Calculated properties

With hybrid DFT (HSE06), we obtain for AgAuCuGa<sub>2</sub> (space group Fmm2) (remark: doubtful: it includes the strain energy of another functional's geometry) a ΔE<sub>mix</sub> vs. I4mm Ag<sub>2</sub>CuGa<sub>2</sub> and I4mm Au<sub>2</sub>CuGa<sub>2</sub> of -12.16 meV/atom. Calculations on MoWS3 (space group Pm) with SevenNet-l3i5 (machine-learned potential) yield a heat of formation of -0.63 eV per atom. With LDA+U, we obtain for F on the O site (3-fold site) in GeNiO<sub>4</sub>Zn (space group Cmcm) (F doping level: 12.5%) (remark: not the ground state; doubtful: the moment doesn't fit the electron count, so bands are partly filled on this k-mesh) a M<sub>tot</sub> per cell of 3.302 μB and a maximum atom-resolved spin moment of 1.736 μB. Calculations on Ga<sub>3</sub>NiSc<sub>3</sub>Si<sub>2</sub> (space group P31m) with r2SCAN+SOC yield a mean density of states in a window of roughly ±0.4 eV centred on E<sub>F</sub> of 0.418 states/eV per atom.